Simulation summary

Formula & Space group & Functional & Remark & Result \\
\hline
monoclinic Li5 P3 Ti1 & C2/m & r²SCAN+rVV10 & - & average volume per atom 16.9 Å^3/atom \\
orthorhombic Cu1 La1 Lu1 Sb1 Te2 & Cmcm & r²SCAN+rVV10 & - & net spin moment 0.00 μB per atom \\
orthorhombic Be2 Co1 Ni1 & Pmc2$_1$ & DFT-r2SCAN & - & formation energy from the elements -0.21 eV per atom \\
KAg2AuO2 & Ibam & DFT-r2SCAN & - & net spin moment 0.00 μB per atom \\
BeCN2 & P1 & r²SCAN+rVV10 & - & calculated VBM–CBM gap 2.25 eV \\
trigonal Ca3 O2 & P-3m1 & r²SCAN+rVV10 & - & average volume per atom 17.9 Å^3/atom \\
orthorhombic B6 Cr2 Th1 & Immm & r²SCAN, from the optical spectrum & - & Drude plasma energy ħω_p 3.45 eV \\
cubic Au1 Bi1 Mg1 & F-43m & DFT-r2SCAN & - & r2SCAN electron-phonon resistivity at 300 K in the lowest-resistivity direction 15.91 micro-ohm cm; ρ$_{max}$/ρ$_{min}$ over crystal directions in r2SCAN 1; electrical resistivity due to phonon scattering at 77 K, calculated with Ziman's formula and the r2SCAN functional 3.38 micro-ohm cm; temperature coefficient of the phonon-limited resistivity at 300 K in r2SCAN 0.34 % per K; electron transport lifetime τ$_{tr}$ at 300 K (Drude model, r2SCAN) 17.9 fs; unscreened plasma frequency ω$_p$ from the r²SCAN functional 4.15 eV \\
ZnZrN2 & P63/mmc & DFT-r2SCAN & - & ρ$_{calc}$ 5.44 g/cm³; energy relative to the most stable decomposition products 100 meV/atom \\
trigonal Bi1 Hf1 O6 Sb1 & P312 & DFT-r2SCAN & without LO-TO splitting & highest phonon wavenumber at q = 0 (without LO–TO splitting) 655 cm^-1 \\
hexagonal Ag1 B4 Li2 Nb1 & P-6m2 & PBEsol with the coupling to phonons & - & linear specific heat coefficient 4.21 mJ/(mol K²) \\
trigonal Ge4 K1 La1 & P-3m1 & DFT-PBEsol & - & electrical resistivity of a square nanowire 8 nm wide at 300 K 124.3 micro-ohm cm \\
tetragonal Cl2 Mg1 O2 Sr2 & I4/mmm & r²SCAN+rVV10 & - & VB1–VB2 splitting at the VBM 0.50 eV; closest approach in energy of the next band to the lowest conduction band in the vicinity of the CBM 0.67 eV; minimum splitting between the top two valence bands near the VBM 0.49 eV; magnitude of the exchange splitting of the conduction band edge 0.00 eV; splitting between the spin-up and spin-down valence band maxima 0.00 eV; average effective mass of the heavier carrier 1.81 m0 \\
cubic Li3 Mg1 Pb4 & Im-3m & PBEsol with the coupling to phonons & - & linear specific heat coefficient 12.28 mJ/(mol K²) \\
rhombohedral Br3 Ca1 Ga1 & R3c & r²SCAN, averaged at 300 K & - & mean hole effective mass m$_h$* 1.66 m0 \\
cubic potassium calcium fluoride & - & r²SCAN+rVV10 & - & average volume per atom 17.0 Å^3/atom \\